DFT results

At the revPBE level, Co₂Si (Fm-3m, cubic) (ferromagnetic configuration) shows a total magnetic moment per atom of 0.2 μ_B/atom. According to GGA-PBEsol, ferberite (FeWO4) (P2/c) (+1% uniaxial strain along [001]) has a total magnetic moment per atom of 0.7 μ_B/atom. According to GGA-PBE, VW3S4Se4 (P3m1) (on the lattice of TaW3S4Se4) has a total magnetic moment per atom of 0.1 μ_B/atom. According to GGA-PBE, ScFeNiSi₃ (I4/mmm, tetragonal) has a total magnetic moment per atom of 0.0 μ_B/atom. According to GGA-PBEsol, MgMnOSe (Pm, monoclinic) (+2% equibiaxial strain in (010), other strain components zero) has a total magnetic moment per atom of 0.0 μ_B/atom. At the LDA level, FeCuSi2 (Pmn21) shows a total magnetic moment per atom of 0.2 μ_B/atom. At the GGA-PBE level, Sr₂ZrRuO₆ (P4/mcc, tetragonal) shows a total magnetic moment per atom of 0.2 μ_B/atom. At the PW91 level, MnHgSSe (R3m, rhombohedral) (remark: not the ground state) shows a total magnetic moment per atom of 1.2 μ_B/atom. At the LDA level, hexagonal MnFeP (P-62m, hexagonal) shows a total magnetic moment per atom of 1.4 μ_B/atom. According to LDA, TiCo (Pm-3m) (-1.5% biaxial strain in the (001) plane) has a total magnetic moment per atom of 0.0 μ_B/atom. According to GGA-PBE, HfNbV₂O₈ (C2/m, monoclinic) (opposite spins on successive (110) layers) has a total magnetic moment per atom of 0.0 μ_B/atom. According to PBE+U, LiMn₂N₂F₂ (Cm, monoclinic) (+0.5% equibiaxial strain in (001)) (remark: not the ground state) has a total magnetic moment per atom of 1.0 μ_B/atom. At the revPBE level, FeAsO₃ (R3m, rhombohedral) (remark: not the ground state) shows a total magnetic moment per atom of 1.0 μ_B/atom. At the RPBE level, Fe₂Co₃Ni₃ (P-4m2, tetragonal) shows a total magnetic moment per atom of 1.5 μ_B/atom. According to TPSS, NiGa₂S₄ (C2/m, monoclinic) (under uniaxial strain of +1.5% in the [010] direction, other dimensions fixed) has a total magnetic moment per atom of 0.0 μ_B/atom. At the r²SCAN level, Ba3Rh2MnO9 (P63/mmc) shows a total magnetic moment per atom of 0.0 μ_B/atom. According to r²SCAN, CoIr₃Ni₂Si₃ (P3m1, trigonal) has a total magnetic moment per atom of 0.2 μ_B/atom. At the LAK level, Co2CuIn (P3m1) (on the lattice of Co2CuAl) shows a total magnetic moment per atom of 0.9 μ_B/atom. According to rev-vdW-DF2, MoVSe4 (P-6m2) has a total magnetic moment per atom of 0.1 μ_B/atom. According to SCAN, FeCo₂B (Pnma, orthorhombic) has a total magnetic moment per atom of 1.4 μ_B/atom. According to r²SCAN, BaSrFeBiSe₆ (F-43m, cubic) has a total magnetic moment per atom of 0.4 μ_B/atom. According to GGA-PBE, Ti6Co3Al7 (Pmm2) (at 15 GPa) has a total magnetic moment per atom of 0.0 μ_B/atom. According to GGA-PBEsol, CuMnSb (I-4m2, tetragonal) (-2% equibiaxial strain in (001)) has a total magnetic moment per atom of 0.0 μ_B/atom. At the r²SCAN level, Na₂CoC₂O₆ (P-1, triclinic) shows a total magnetic moment per atom of 0.0 μ_B/atom. According to LDA+U, Mn₂P₂S₃Se₃ (Cm, monoclinic) (-1.5% equibiaxial strain in (001), other strain components zero) has a total magnetic moment per atom of 0.0 μ_B/atom. At the PBE+U level, Bi₂FeAlO₆ (R3, rhombohedral) (+6.75% shear, axes [1-100] and [0001]) shows a total magnetic moment per atom of 0.5 μ_B/atom. According to LAK, CuZnO₂ (P-4m2, tetragonal) has a total magnetic moment per atom of 0.2 μ_B/atom. According to r²SCAN, Fe₂Cr₃CoO₈ (Cm, monoclinic) has a total magnetic moment per atom of 0.0 μ_B/atom. According to rSCAN, CoRu₃ (P-6m2, hexagonal) (lattice parameters set to CoCu₃ values) has a total magnetic moment per atom of 0.4 μ_B/atom. At the vdW-DF-cx level, TiFeCoNi (Pmm2) shows a total magnetic moment per atom of 0.8 μ_B/atom. According to GGA-PBE, Cu2SnGeO6 (R3) has a total magnetic moment per atom of 0.2 μ_B/atom. According to GGA-PBEsol, thiospinel CuV₂S₄ (-3% equibiaxial strain in (110), other strain components zero) (remark: doubtful) has a total magnetic moment per atom of 0.0 μ_B/atom.